Computed values

## amorphous In-Ga oxide (In:Ga = 1:2), O atom (neighbours Ga at 1.86 Å (which has 5 O), Ga at 1.93 Å (5 O), In at 2.44 Å (6 O); 2.87 Å from the defect) at an O vacancy (charge +2; the missing O was bonded to 1 In and 2 Ga; nearest metals Ga at 2.1 Å, Ga at 2.4 Å, Ga at 2.8 Å, In at 3.2 Å and Ga at 3.4 Å)
r2SCAN with half a core hole results
remark: such values missed their lab check; a learned potential made the glass; includes a lasting rearrangement of the glass
O K-edge XANES onset shift (same atom, with defect minus without): -0.67 eV
change in oxygen K-edge X-ray absorption centroid energy from that of the same atom without the defect: -0.34 eV

## Ru₇₂Mo₁₈N₁₀ in amorphous form, melt-quenched, atoms at rest
r2SCAN + Kubo-Greenwood on PBEsol geometries results
remark: this method missed its lab check on glasses; a learned potential made the glass
residual electrical resistivity ρ_res: 114 micro-ohm cm

## thermal ALD of Cu on Cu(111) from Cu(P(CH3)3)Cp, then CH3CH(CH3)OH, doses: 10 Pa for 2 s then 100 Pa for 10 s, with 5 s purges
a mean-field microkinetic model on r2SCAN+rVV10//rev-vdW-DF2 (worse than guessing on published processes) results
remark: this model missed its lab check; the precursor already loosens a ligand as it lands; the model has no sink for the precursor's carbon, so any that stays limits growth; no sign that the precursor is stable
maximum deposition temperature within the ALD window, scanned from 50 to 400 °C: 400 °C

## amorphous multicomponent oxide with In, Ga and Zn cations in a mole ratio of 5:1:6, In atom (neighbours O at 1.99, 2.09, 2.12 and 2.49 Å; H at 1.77 Å; nearest metal Zn at 2.94 Å; 1.77 Å from the defect) at an O vacancy holding one H (charge +1; as H on metal; the missing O was bonded to 2 In and 2 Zn; nearest metals In at 1.8 Å, In at 2.1 Å, Zn at 2.4 Å, Zn at 2.7 Å and Zn at 2.9 Å)
LAK on r2SCAN geometries results
remark: such values missed their lab check, which had only other elements; a learned potential made the glass; includes a lasting rearrangement of the glass; the sign means little, as η is near 1
indium-115 quadrupolar coupling C_Q: -331 MHz
EFG asymmetry parameter η: 0.88

## Si [Fd-3m], interstitial Ru at the 30° Shockley partial, Burgers vector 1/6⟨112⟩, line along ⟨110⟩, glide plane (111), core structure: glide set, with its core atoms paired along the line, one defect per 15.4 Å of line
HSE06 on r2SCAN geometries results
remark: the same calculation in r2SCAN missed its lab check
segregation energy to the dislocation with EF at VBM + 0.16 eV, sign chosen so that positive means attraction: 0.41 eV
segregation energy to the dislocation with EF at VBM + 1.11 eV, sign chosen so that positive means attraction: 0.66 eV

## gaseous Zr(tBu)(OMe)3, name: (tert-butyl)trimethoxozirconium
r2SCAN-D4//ωB97X-D3(BJ) results
remark: not checked against measurements
vertical ionization energy: 7.26 eV
adiabatic ionisation potential (AIP): 6.53 eV

## the aqueous oxidation of the Si-H bond of SiH2(OH)-H by peracetic acid, 3 further explicit waters, etchant at 1 mol/L, multistep oxidation
DLPNO-CCSD(T)/CBS//B3LYP-D4 plus ωB97M-V/SMD solvation results
remark: this method missed its lab check; in ωB97M-V/SMD it lies below a neighboring minimum, so is no barrier from that side
G(TS2, 2 H transfers) − G(separated reactants) at 25 °C: 75.4 kJ mol⁻¹

## amorphous In-Ga-Zn oxide (In:Ga:Zn = 3:1:1), O atom (bonded to 1 In and 2 Ga at 1.84 to 2.13 Å), defect-free, quenched sample 6
r2SCAN with semicore states results
remark: such values missed their lab check; a learned potential made the glass
¹⁷O C_Q: 5.55 MHz

## a Si dangling bond (backed by two Si and one O) near the interface of Al2O3 on Si(001), 0.6 Å into the Si from interface 1, the upper (001) face of Si against Al2O3, total charge 0, reaction: Si• + H2S → Si-SH + H
RPBE results
remark: one path at one site in one model; the bonds that change differ from those named; the released atom ends up bonded, not free; only one step of a longer route, starting from an intermediate; not checked against measurements
energy of the transition state with respect to the neutral dangling bond plus free H₂S: 1.78 eV
final-state energy relative to the isolated neutral dangling bond and gas-phase H₂S: 1.69 eV

## anatase TiO₂, vanadium-for-Ti substitution, charge -1, spin 1, about C2v symmetry, nucleus: O with 2 Ti at 1.88 to 1.89 Å and 1 V at 2.07 Å, 2.07 Å from the atom with the most spin
r2SCAN on HSE06 geometries results
eQV_zz/h at the ¹⁷O nucleus: 1.46 MHz
N↑ − N↓ in the atom's Voronoi cell: 0.011 electrons

## amorphous ternary oxide containing gallium and zinc in a mole ratio of 1 to 1, Ga atom (bonded to 4 O at 1.83 to 1.96 Å), defect-free, quenched sample 5
r2SCAN with semicore states results
remark: such values missed their lab check; a learned potential made the glass
C_Q(⁷¹Ga): -23.6 MHz

## CH₃CH₂C on the Al/Cu-terminated η2-CuAl(001) surface, with a the longest and b the shortest cell axis
r2SCAN+rVV10//rev-vdW-DF2 results
remark: the same calculation in rev-vdW-DF2 missed its lab check
E_f (vs. CH₄(g), H₂(g)): 2.94 eV

## fcc Ni, Cr–vacancy pair, in the lowest form on its migration path
RPBE results
local magnetic moment on the solute atom: -2.4 Bohr magnetons
change in total magnetic moment due to the defect: -6.0 Bohr magnetons

## cubic Y2O3 [Ia-3], Al on Y's site next to interstitial O, in its lowest form at each charge
HSE06 results
remark: not checked against measurements
E_f(strained) − E_f(unstrained) for q = +2 at EF = E_VBM, hydrostatic ΔV/V0 = -1.5%: -48 meV
E_f(strained) − E_f(unstrained) for q = +2 at EF = E_VBM, hydrostatic ΔV/V0 = +1.5%: 39 meV
change in defect formation energy at -2% biaxial strain in the (001) plane, most favorable orientation, charge state +2, Fermi level at the VBM: -295 meV
change in defect formation energy at +2% biaxial strain in the (001) plane, most favorable orientation, charge state +2, Fermi level at the VBM: 8 meV
formation energy at -1% strain under [110] uniaxial stress relative to the unstrained crystal, charge state +2, energetically most favourable orientation, Fermi level at the valence band maximum: -89 meV
formation energy at +1% strain under [110] uniaxial stress relative to the unstrained crystal, charge state +2, energetically most favourable orientation, Fermi level at the valence band maximum: -25 meV

## α-Al₂O₃, C-for-O substitution neighboring an O vacancy defect, net spin 0 μB at charge +2 and 1 μB at charge +1, in a metastable form at charge +1
r²SCAN results
remark: it has rearranged away from the named sites; a lower electronic state was found; such energies were too low in their lab check
vertical luminescence energy for conduction-band electron capture, initial defect charge +2: 1.71 eV
vertical excitation energy from the defect level to the CBM, initial charge state +1: 6.74 eV
classical (Franck-Condon) emission energy for radiative hole capture at charge +1: 0.41 eV
E_abs for hole photoemission to the valence band from q = +2 (vertical): 5.44 eV

## F⁻-induced In–O bond scission in the In₂O₃ model cluster InCl₂(H₂O)-OIn(OH)₂(H₂O) in water, 3 further explicit waters, etchant at 1 mol/L, a path on which the metal first binds the new group
PBE0-D3(BJ)/SMD//B3LYP-D4 results
remark: this method missed its lab check; includes the metal's uptake of water; the metal may hold too few waters; forms with a further bridge, which can be much lower, were left out
complexation free energy at 25 °C (reactant complex minus separated reactants): -30.5 kJ mol⁻¹
activation free energy from the separated reactants to the first transition state (In–F bond formation) at 25 °C: -0.1 kJ mol⁻¹
free energy at 25 °C of the intermediate with the bond unbroken and a new non-aqua ligand on the metal centre, relative to the isolated reactants: -37.9 kJ mol⁻¹
ΔG‡(TS2) with respect to the separated reactants for In–O bond scission at 25 °C: -1.0 kJ mol⁻¹
ΔGPC relative to isolated reactants (T = 25 °C): -8.4 kJ mol⁻¹

## Al(C₂H₅)F₂* dissociation to Al(C₂H₅)F* + F* on the RuAl(110) surface exposing both Al and Ru
harmonic transition-state theory on rev-vdW-DF2 results
remark: this method missed its lab check on barriers
log10 k_fwd (s⁻¹) at 200 °C: 7.9
log10 k_fwd (s⁻¹) at 300 °C: 8.8
log10 k_fwd (s⁻¹) at 400 °C: 9.5
log₁₀(k_−1/s⁻¹), reverse step, per site with θ = 1 for each reacting adsorbate, T = 300 °C: 12.6
base-10 logarithm of the reactive sticking coefficient at 300 °C: 0.0

## amorphous In-Ga-Zn oxide (In:Ga:Zn = 1:1:4), random O atom, defect-free
r2SCAN with a full core hole results
remark: such values missed their lab check; a learned potential made the glass
mean O K-edge centroid energy for 48 sites (528–548 eV window, 1 eV broadening, calibrated against the experimental ZnO peak): 538.57 eV
O K-edge absorption centroid (528–548 eV, 1 eV broadening, calibrated to the measured ZnO peak, minimum over 48 sites): 537.55 eV
normalized first moment of the O K-edge XAS over 528–548 eV (1 eV broadening, energy axis aligned to the experimental ZnO peak, highest of 48 sites): 539.01 eV
1σ(E_centroid) for O K-edge XAS over 48 sites: 0.27 eV
site-averaged O K-edge NEXAFS centroid for the 3 atoms with a first coordination shell of 2 Ga and 1 Zn (528–548 eV window, 1 eV broadening, calibrated to the experimental peak position of ZnO): 538.51 eV

## bare wurtzite ZnO(101̄0), ordered monolayer of the thiol C12H10S (R-SH → RS* + H*, R = biphenyl-4-yl, H* on a surface anion), 3.98 molecules per nm², 2 per cell
BEEF-vdW on rev-vdW-DF2 geometries results
remark: this kind of calculation missed its lab check; such changes were mostly too negative
surface-dipole contribution to the work function change on coating (vacuum-level step, no band bending): -0.39 eV

## gaseous YCl2(OtBu), name: (tert-butoxo)dichloroyttrium
ωB97M-V without VV10//ωB97X-D3(BJ) results
electric dipole moment: 3.46 D

## amorphous multicomponent oxide with In, Ga and Zn cations in a mole ratio of 1:3:6, O atom (bonded to 2 Ga and 2 Zn; 2.53 Å from the defect) at an O vacancy (charge +2; the missing O was bonded to 1 Ga and 2 Zn; nearest metals Zn at 1.8 Å, Ga at 2.4 Å, Zn at 2.5 Å, Zn at 2.7 Å and Ga at 2.8 Å)
HSE06 on r2SCAN geometries results
remark: such values missed their lab check; a learned potential made the glass; includes a lasting rearrangement of the glass
¹⁷O C_Q: 2.54 MHz

## exit-channel complex of the gas-phase WO₂Cl₂ + AlH(CH₃)₂ → WH(O)₂Cl + Al(CH₃)₂Cl ligand exchange, singlet
ωB97X-D3(BJ) results
ΔS(298 K, 1 bar) relative to separated reactants: -176.1 J/(mol K)
O–Al distance for the extra bond between the two reactants: 1.88 Å
O-Al Mayer bond order (extra bond between the reactants): 0.61
total Hirshfeld charge of the reactant 1 fragment: -0.05 e

## TiTaN2 [I41/amd], Ga migration by the vacancy mechanism, an ordered alloy, on N's site, paired with a vacancy of N
PBEsol on r2SCAN geometries results
remark: not checked against measurements; activation energies built on it missed their lab check
migration barrier within the (001) plane: 2.83 eV
upper limit on the migration energy for diffusion in all three dimensions: 2.93 eV
highest saddle-point energy for solute jumps, relative to the most stable solute–vacancy pair: 2.93 eV

## ferroelectric orthorhombic HfO₂, Sr-for-Hf substitution neighboring H at an interstitial site, charge -1, C1 symmetry
HSE06 at r2SCAN's lattice results
remark: the structure may be metastable in r2SCAN
H-O bond distance at the defect site: 0.967 Å
H···A distance (A = nearest acceptor faced by the defect H, here O): 2.091 Å

## polar Pca2_1 Hf₀.₅Zr₀.₅O₂(111) slab between the (0001) faces of two ruthenium electrodes shorted together, 6 cation planes thick, ordered alloy, hcp Ru strained to fit the film, abrupt single-domain model, polarization counted from cubic fluorite, with Ta in place of the metal of the electrode's first plane at its top interface, polarized away from the top interface
TASK on r2SCAN+rVV10 geometries results
remark: not checked against measurements; an electrode reconstructed
top-interface electron barrier change from the unmodified interface: -0.60 eV

## monoclinic ZrO2 [P21/c], Cl on O's site next to F on O's site, charge -1, spin 1/2, on the O site with 3 Zr at a mean 2.09 Å and the O site with 3 Zr at a mean 2.09 Å, about C1 symmetry, nucleus: O with 4 Zr at 2.10 to 2.29 Å, 2.1 Å from the atom with the most spin
HSE06 results
remark: this charge is never the stable one
principal component of A(¹⁷O) with the smallest absolute value: 6.11 MHz
¹⁷O principal hyperfine coupling constant (middle by magnitude): 8.41 MHz
¹⁷O HFC principal value Aii (greatest in magnitude): -12.9 MHz
core-polarization contribution to the ¹⁷O isotropic hyperfine coupling constant: 3.40 MHz

## Ag [Fm3̄m], vacancy-assisted Bi migration, on Ag's site, paired with a vacancy of Ag
r²SCAN results
q_Bader(Bi) at the transition state: 0.19 e
μ(Bi) at the transition state: 0 Bohr magnetons
V_rel (saddle point): 9.0 Å^3
closest Bi-Ag contact in the saddle-point configuration: 2.93 Å

## transition state of the gas-phase oxidative addition Ru(cymene) + CH3OH → RuH(cymene)(CH3O), triplet path; cymene: p-cymene
ωB97X-D3(BJ) results
imaginary frequency magnitude: 1304 cm⁻¹
total Hirshfeld charge of the reactant 1 fragment: 0.16 e
excess of spin-up over spin-down electrons on the first reactant's atoms: 1.63

## an O vacancy near the interface of Al2O3 on Ga-terminated GaAs(001), 5.9 Å into the amorphous Al2O3 from interface 2, the lower cation-terminated (001) face of GaAs against Al2O3, at a site bonded to 3 Al
r²SCAN results
remark: one site in one model; a metastable level in HSE06; the same calculation in HSE06 missed its lab check
thermodynamic charge-state transition energy (+1/0) from the valence band top of GaAs: 0.71 eV

## Ga on Hf's site near the interface of amorphous HfO2 on amorphous InGaZn4O7, 6.0 Å into the amorphous HfO2 from interface 2, at a site bonded to 6 O
r²SCAN results
remark: one site in one model; one charge is only metastable; the glass itself may hold the carrier; involves a charge at which the stack's own anions bond to each other; the same calculation in HSE06 missed its lab check
defect level (+2/+1) above EV of a-InGaZn₄O₇: -0.83 eV

## (2×2)-O/Ru(0001), 0.25 ML in hcp hollow sites, band of the symmetric N-C stretch of CH3 bonded to N (4 modes per cell) at the reacting site after the step Hf(NMe2)4 → Hf(NMe2)3* + NMe2*, 1.0 nm² cell
r2SCAN+rVV10 results
remark: such values missed their lab check in r2SCAN+rVV10; the product may have lower forms
harmonic vibrational frequency of the band's lowest mode: 905 cm⁻¹
upper end of the band's harmonic frequency range: 977 cm⁻¹

## EtOH adsorbed on bare tetragonal SrTiO3(001), SrO-ended, coverage 0.83 per nm², reacted: split into C2H5O (on Sr) and H (on O), 1 O-H bond opened
r2SCAN+rVV10 results
remark: the real surface's reconstruction is left out
change in nonlocal dispersion energy on adsorption: -0.20 eV